Calculated properties

Within transition-state theory on rev-vdW-DF2//r2SCAN+rVV10, the reaction O-H* + SiMe3(NEt2) → O-SiMe2(NEt2)* + CH4 (first ligand exchange) on amorphous SiO₂ with a surface OH concentration of 4.1 per nm² (1.45 nm² cell) (remark: r2SCAN+rVV10 missed its lab check on barriers; one patch of a glass that a learned potential made) is found to have a log k (base 10, s⁻¹) referenced to the adsorbed state, T = 100 °C of -5.1, a log k (base 10, s⁻¹) referenced to the adsorbed state, T = 200 °C of -1.3, a log k (base 10, s⁻¹) referenced to the adsorbed state, T = 300 °C of 1.1 and a log k (base 10, s⁻¹) referenced to the adsorbed state, T = 400 °C of 2.8.